With HSE06, we obtain for BaCaBeSb₂ [#36] (at p = 0.5 GPa) a calculated energy band gap of 0.61 eV. With DSH, we obtain for NiZrO₃ [#148] a magnetization M of 0.40 μB per atom. With r2SCAN, we obtain for YScAl₂N₄ [#12] (under biaxial strain of +1.5% in the (001) plane) an average volume per atom of 10.8 Å3/atom. Calculations on In₄N₂PAs [#121] with HISS yield a lowest q = 0 optical phonon frequency ν_opt (minus sign if imaginary) of 90.41 1/cm. With PBEsol, we obtain for In₃Ga₂Al₂P₇ [#119] an electron effective mass of 0.31 m_0. With r²SCAN+D4, we obtain for Ga₂SSe₂ [#109] a calculated energy band gap of 2.32 eV. With rVV10, we obtain for InSb3Se3Te3 [Pm] an average volume per atom of 30.8 Å3/atom. With PBEsol, we obtain for Hf₂TiSb [#123] a lowest q = 0 optical phonon frequency ν_opt (minus sign if imaginary) of 106.2 1/cm. With PBEsol+D3, we obtain for MgZnSe₂ [#160] (remark: doubtful: it includes the strain energy of another functional's geometry) a heat of formation of -0.91 eV per atom. Calculations on Cs₂LiTlCl₆ [#225] (under biaxial strain of +0.5% in the (001) plane) with AM05 yield an E_strain of 0.079 meV/atom and a mean in-plane normal stress in the tension-positive convention of 0.115 GPa. Calculations on RbCuTe [#187] with CAM-B3LYP yield a calculated energy band gap of 4.06 eV. With r2SCAN, we obtain for AlNbO4 [P2/c] (remark: doubtful) a harmonic average of the effective mass of holes over crystal directions of 2.025 m_0. Calculations on GeP [C2/m] with PBEsol+D3(BJ) yield an average volume per atom of 20.1 Å3/atom. With HSE03+SOC, we obtain for Hf2GeN [P63/mmc] a mean density of states in a window of roughly ±0.2 eV centred on EF of 0.315 states/eV per atom. With PBEsol, we obtain for WCu₄ [#139] a compression modulus of 195 GPa. With PBEsol, we obtain for Ga₂Al₃N₅ [#44] an electron effective mass of 0.25 m_0. Calculations on Tl₂PtF₆ [#225] with HSE06 yield a crystallographic density Dx of 7.002 g/cm^3, a mean nearest-neighbour (NN) spacing of 2.203 Å, a lattice parameter a of 8.798 Å and an average distance from the Tl site to its 12 nearest neighbors of 3.121 Å. Calculations on Hf₃Sn [#223] with PET-OMat-S (machine-learned potential) yield an average volume per atom of 21.8 Å3/atom. With HSE06+D3, we obtain for TeCl₃ [#8] (at p = 6 GPa) (remark: without LO-TO splitting) a highest-frequency Γ mode without LO–TO splitting of 350 1/cm. With BEEF-vdW, we obtain for HfTe₄ [#124] a heat of formation of -0.47 eV per atom. Calculations on Rb₂CsIrO₆ [#225] with SCAN0 yield a calculated energy band gap of 2.22 eV. With M08-SO, we obtain for HfSnO₄ [#119] ((110)-plane biaxial strain: +1.6%, cell clamped out of plane) a calculated energy band gap of 7.40 eV. Calculations on In₄NAs₃ [#38] (under biaxial strain of -1.5% in the (001) plane) with MACE-MPA-0 (machine-learned potential) (remark: without LO-TO splitting) yield a highest-frequency Γ mode without LO–TO splitting of 413 1/cm. With HSE06, we obtain for HfPd [#129] a lowest q = 0 optical phonon frequency ν_opt (minus sign if imaginary) of 106.5 1/cm.